First-principles data

Calculations on B on Si's site next to a vacancy of N in Si2N2O (space group Cmc21) (charge 0, C1 symmetry) with HSE06 at r²SCAN's lattice yield a boron–oxygen bond distance in the defect center of 1.378 angstrom.